Calculated properties

Formula, System, Functional, Remark, Result
"AlF3 + SiH2Cl2 → Al(SiHCl2)F2 + HF (silylation, gas phase)", -, CCSD(T)//ωB97X-D3(BJ), not checked against measurements, reaction enthalpy at 298 K 178.2 kJ/mol
the gas-phase protolysis SiH2Cl2 + (CH3)2NNH2 → SiHCl2NHN(CH3)2 + H2, -, r2SCAN-D4//ωB97X-D3(BJ), -, reaction enthalpy at 298 K -71.4 kJ/mol
the gas-phase reaction Rh(EtCp)(chd) + NH3 → Rh(NH2)(chd) + EtCpH, "chd: 1,3-cyclohexadiene", ωB97M-V//PBE0-D3(BJ), not checked against measurements, reaction enthalpy at 298 K 208.7 kJ/mol; Gibbs energy of reaction at 298 K and 1 bar 194 kJ/mol; Gibbs energy of reaction at 500 K and 1 bar 183 kJ/mol; Gibbs energy of reaction at 700 K and 1 bar 172 kJ/mol
the gas-phase reaction vtms → Si(CH3)3 + CH2CH, "vtms: vinyltrimethylsilane, SiC5H12", RPBE//PBE0-D3(BJ), not checked against measurements, reaction enthalpy at 298 K 360.7 kJ/mol
gas-phase reaction CH2CHCHCCH2 → CH2CHCHCCH + H, -, PBE0-D3(BJ), -, reaction enthalpy at 298 K 341.5 kJ/mol; reaction entropy at 298 K and 1 bar 118 J/(mol K)
gas-phase reaction SiH3(tBu) → SiH4 + Me2C=CH2, -, PBE0-D3(BJ), not checked against measurements, reaction enthalpy at 298 K 107.8 kJ/mol; reaction entropy at 298 K and 1 bar 153 J/(mol K)
the gas-phase oxidative addition Rh(hfac)(CO) + NH3 → RhH(hfac)(NH2)(CO), hfac: hexafluoroacetylacetonate, PBE0-D3(BJ)//ωB97X-D3(BJ), the same calculation in ωB97M-V missed its lab check on transition metals' reaction enthalpies, reaction enthalpy at 298 K -38.6 kJ/mol
the gas-phase ligand exchange Al(CH3)2Cl + SiCl4 → Al(CH3)Cl2 + SiCl3CH3, -, PW6B95-D3(BJ)//ωB97X-D3(BJ), not checked against measurements, reaction enthalpy at 298 K -86.2 kJ/mol
gas-phase formation of Ta(HCOO)I4 and HI from TaI5 and HCOOH by protonolysis, -, r2SCAN-D4//ωB97X-D3(BJ), the same calculation in ωB97M-V missed its lab check on transition metals' reaction enthalpies, reaction enthalpy at 298 K -29.9 kJ/mol
the gas-phase reaction As(NiPr2)3 → As(NHiPr)(NiPr2)2 + propene, -, r2SCAN-D4//PBE0-D3(BJ), not checked against measurements, reaction enthalpy at 298 K 36.7 kJ/mol
gas-phase addition pathway from MoO2Cl2 + SiH4 to MoO(SiH3)(OH)Cl2, -, PBE0-D3(BJ)//ωB97X-D3(BJ), not checked against measurements, reaction enthalpy at 298 K 31.7 kJ/mol
gas-phase oxidative addition Ru(C2H5)Cp(CO) + H2 → RuH2(C2H5)Cp(CO), -, r2SCAN-D4//ωB97X-D3(BJ), "the same calculation in ωB97M-V missed its lab check on transition metals' reaction enthalpies; a species has a lower, rearranged form", reaction enthalpy at 298 K -34.0 kJ/mol